compound; space group; case; theory; remark; surface energy σ [J m-2]
NaCl-type LaTe(100) slab; -; -; r2SCAN+rVV10; -; 0.56
Cu3Mg5Sb5(010) slab; No. 44; -; r2SCAN; -; 0.71
AgAuBa2(111) slab; No. 38; -; r2SCAN; -; 0.45
Al2BaGe2(001) slab; No. 139; -; r2SCAN; -; 0.53
CsIr4LiSi4(001) slab; No. 123; -; PBE; -; 0.26
B3BaMo3(211) slab; No. 223; -; r2SCAN; -; 1.20
AsAuTh(101) slab; No. 62; -; r2SCAN+rVV10; -; 0.98
CaNiPtSi2(103) slab; No. 107; spin-unpolarized; r2SCAN; -; 1.23
aragonite-type BLaO3(210) slab; -; -; r2SCAN+rVV10; -; 1.02
Au2MgSc(100) slab; No. 225; -; r2SCAN+rVV10; -; 1.66
Ga2LiZr(211) slab; No. 123; -; r2SCAN+rVV10; -; 1.70
O5Pb2Te(100) slab; No. 15; -; r2SCAN+rVV10; -; 0.51
SiTh(010) slab; No. 63; -; PBE; -; 1.16
LiN2Ta(100) slab; No. 141; -; r2SCAN; -; 1.01
AcRhSi; P213; (100) surface; r2SCAN; -; 1.35
IInTe(111) slab; No. 14; -; r2SCAN+rVV10; -; 0.23
Cr2HgO7(010) slab; No. 5; spin-unpolarized; r2SCAN+rVV10; may be polar; 0.45
S2Sr(100) slab; No. 140; -; r2SCAN+rVV10; -; 0.78
cubic AuBiCa(331) slab; -; -; r2SCAN+rVV10; -; 0.93
Ba3OPd(101) slab; No. 62; -; r2SCAN+rVV10; -; 0.57
CdGeI; P-3m1; (0001) surface; r2SCAN+D4; -; 0.08
α-Sc(10-11) slab; -; -; PBE; -; 1.22
AcGe2Ni(150) slab; No. 63; spin-unpolarized; r2SCAN; -; 0.79
CsCl-type LaS(100) slab; -; -; r2SCAN; -; 0.97
BaMg2Pt; Cmcm; (041) surface; r2SCAN+rVV10; -; 0.76
BaLa2PdO5; P4/mbm; (111) surface; r2SCAN; may be polar; 1.31
Te3Zr4(10-3) slab; No. 12; -; r2SCAN+rVV10; -; 0.62
PtSi53; F-43m; (100) surface; r2SCAN; -; 1.63
NaAcTe2; Fm-3m; (111) surface, another cut; r2SCAN+rVV10; -; 0.55
CsNi2P2(001) slab; No. 139; alternative slab cut, spin polarization off; r2SCAN+rVV10; -; 0.79
δ3-MoN(30-31) slab; -; -; r2SCAN; -; 2.44
Nb3Sb4Te3; Im-3m; (110) surface; r2SCAN; -; 0.81